Computed values

| Compound | System | Theory | Remark | Result |
|---|---|---|---|---|
| ligand-exchange pathway from InF3 + Zn(C2H5)2 to In(C2H5)F2 + Zn(C2H5)F in the gas phase | - | ωB97M-V//ωB97X-D3(BJ) | not checked against measurements | Δ_rH(298 K) -84.4 kJ mol⁻¹; Gibbs free energy of reaction at 100 °C and 1 bar -86.4 kJ mol⁻¹; Gibbs free energy of reaction at 200 °C and 1 bar -86.9 kJ mol⁻¹; Gibbs free energy of reaction at 300 °C and 1 bar -87.4 kJ mol⁻¹; Gibbs free energy of reaction at 400 °C and 1 bar -87.9 kJ mol⁻¹ |
| gas-phase reaction Mo(iPr-amd)3 + NH3 → Mo(NH2)(iPr-amd)2 + HiPr-amd | iPr-amd: N,N'-diisopropylacetamidinato | r2SCAN-D4//PBE0-D3(BJ) | not checked against measurements; a ground state's spin is unsure | ΔH_rxn at 298 K 110.4 kJ mol⁻¹ |
| gas-phase reaction Rh(CH2CHCHCH2)Cp → Rh(CH2CHCHCH)Cp + H | - | CCSD(T)//PBE0-D3(BJ) | not checked against measurements | Δ_rH(298 K) 409.2 kJ mol⁻¹ |
| gas-phase reaction Ni(dmap)2 + HF → NiF(dmap) + Hdmap | dmap: 1-dimethylamino-2-propoxo | PBE0-D3(BJ) | not checked against measurements; a ground state's spin is unsure | ΔH_rxn at 298 K 39.8 kJ mol⁻¹; reaction entropy change at 298 K, 1 bar 100 J/(mol K) |
| gas-phase reaction ZnH(NEt2) → ZnH(NHEt) + C2H4 | - | ωB97M(2)//PBE0-D3(BJ) | not checked against measurements | ΔH_rxn at 298 K 85.1 kJ mol⁻¹ |
| gas-phase reaction In(OiPr) → InH + Me2CO | - | PBE0-D3(BJ) | not checked against measurements | ΔH_rxn at 298 K 151.0 kJ mol⁻¹; reaction entropy change at 298 K, 1 bar 144 J/(mol K) |
| gas-phase reaction AlBrI2 → AlBrI + I | - | PBE0-D3(BJ) | not checked against measurements | Δ_rH(298 K) 316.0 kJ mol⁻¹; ΔS at 298 K and 1 bar 138 J/(mol K) |
| gas-phase reaction CH3C(CH2)NC(CH3)NC(CH3)CH3 → CH3C(CH2)NCNC(CH3)CH3 + CH3 | - | ωB97M(2)//PBE0-D3(BJ) | not checked against measurements | Δ_rH(298 K) 356.1 kJ mol⁻¹ |
| gas-phase reaction SiCl3(CH2CH2CH3) + SiH3OH → SiCl2(OSiH3)(CH2CH2CH3) + HCl | second reactant: a molecular model of a lone silanol, in its smallest model; surface modeled: silica | r2SCAN-D4//ωB97X-D3(BJ) | not checked against measurements | Δ_rH(298 K) -33.9 kJ mol⁻¹ |
| gas-phase silyl group transfer between WCl5 and SiH4 producing W(SiH3)Cl4 and HCl | - | PBE0-D3(BJ)//ωB97X-D3(BJ) | not checked against measurements; strong spin-orbit coupling is left out | Δ_rH(298 K) 65.5 kJ mol⁻¹ |
| gas-phase conversion of MoO2Br2 to MoO2BrI via protonolysis by HI with release of HBr | - | ωB97M-V//ωB97X-D3(BJ) | this method missed its lab check on transition metals' reaction enthalpies | Δ_rH(298 K) 5.8 kJ mol⁻¹; Gibbs free energy of reaction at 100 °C and 1 bar 3.9 kJ mol⁻¹; Gibbs free energy of reaction at 200 °C and 1 bar 3.5 kJ mol⁻¹; Gibbs free energy of reaction at 300 °C and 1 bar 3.1 kJ mol⁻¹; Gibbs free energy of reaction at 400 °C and 1 bar 2.6 kJ mol⁻¹ |
| gas-phase reaction PH2(NH2) → PH + NH3 | - | ωB97M(2)//PBE0-D3(BJ) | not checked against measurements | ΔH_rxn at 298 K 195.1 kJ mol⁻¹ |
| gas-phase reaction Si(CH3)3(NHSi(CH3)3) + SiH3NHSiH3 → Si(CH3)3(N(SiH3)2) + Si(CH3)3(NH2) | second reactant: a molecular model of an imide bridge; surface modeled: silicon nitride | ωB97M-V//ωB97X-D3(BJ) | not checked against measurements | Δ_rH(298 K) -3.6 kJ mol⁻¹; Gibbs free energy of reaction at 100 °C and 1 bar -3.6 kJ mol⁻¹; Gibbs free energy of reaction at 200 °C and 1 bar -4.4 kJ mol⁻¹; Gibbs free energy of reaction at 300 °C and 1 bar -5.3 kJ mol⁻¹; Gibbs free energy of reaction at 400 °C and 1 bar -6.4 kJ mol⁻¹ |
| gas-phase reaction Al(hfac)(CH3)2 → Al(CH3)2 + hfac | hfac: hexafluoroacetylacetonate | PBE0-D3(BJ) | not checked against measurements | Δ_rH(298 K) 567.0 kJ mol⁻¹; ΔS at 298 K and 1 bar 215 J/(mol K) |
| gas-phase reaction HiPr-amd → CH3CH(CH3)NHC(CH3)N + CH3CHCH3 | HiPr-amd: N,N'-diisopropylacetamidine | ωB97M(2)//PBE0-D3(BJ) | not checked against measurements | Δ_rH(298 K) 331.1 kJ mol⁻¹ |
| gas-phase reaction AlH2Br → AlHBr + H | - | RPBE//PBE0-D3(BJ) | not checked against measurements | Δ_rH(298 K) 316.7 kJ mol⁻¹ |
| gas-phase reaction SiF3(NEtMe) → SiF3(NHMe) + C2H4 | - | ωB97M-V//PBE0-D3(BJ) | not checked against measurements | ΔH_rxn at 298 K 77.3 kJ mol⁻¹; Gibbs free energy change of the reaction at 298 K and 1 bar 27 kJ mol⁻¹; Gibbs free energy change of the reaction at 500 K and 1 bar -8 kJ mol⁻¹; Gibbs free energy change of the reaction at 700 K and 1 bar -42 kJ mol⁻¹ |
| the gas-phase ligand exchange MoO2(acac)2 + Si2H6 → MoH(O)2(acac) + CH3C(O)CHC(CH3)OSiH2SiH3 | acac: acetylacetonate | PBE0-D3(BJ)//ωB97X-D3(BJ) | not checked against measurements | Δ_rH(298 K) 82.2 kJ mol⁻¹ |
| ligand-exchange pathway from ScBr3 + AlH(CH3)2 to ScHBr2 + Al(CH3)2Br in the gas phase | - | r2SCAN-D4//ωB97X-D3(BJ) | not checked against measurements | Δ_rH(298 K) 55.8 kJ mol⁻¹ |
| gas-phase oxidative addition MoCp(CO)(NO) + CH3CH2I → Mo(C2H5)CpI(CO)(NO) | - | r2SCAN-D4//ωB97X-D3(BJ) (ωB97X-V for some structures) | the same calculation in ωB97M-V missed its lab check on transition metals' reaction enthalpies | Δ_rH(298 K) -165.1 kJ mol⁻¹ |
| gas-phase reaction MoO2Br2 + cyclo[OSiH2OSiH2OSiH2] → MoO2(OSiH2OSiH2OSiH2Br)Br | second reactant: a molecular model of a siloxane ring of three Si; surface modeled: silica | r2SCAN-D4//ωB97X-D3(BJ) | not checked against measurements | Δ_rH(298 K) -5.7 kJ mol⁻¹ |
| gas-phase reaction Al(C2H5)2(EtCp) → Al(cyclo[C(CH2CH2)CHCHCHCH])(C2H5) + C2H6 | - | CCSD(T)//PBE0-D3(BJ) | not checked against measurements | Δ_rH(298 K) 53.3 kJ mol⁻¹ |
| gas-phase conversion of SiHCl3 to SiHCl2OOH via protonolysis by H2O2 with release of HCl | - | r2SCAN-D4//ωB97X-D3(BJ) | - | Δ_rH(298 K) -7.0 kJ mol⁻¹ |
| gas-phase reaction Se(vinyl)2 → SeH(vinyl) + C2H2 | - | r2SCAN-D4//PBE0-D3(BJ) | not checked against measurements | ΔH_rxn at 298 K 160.9 kJ mol⁻¹ |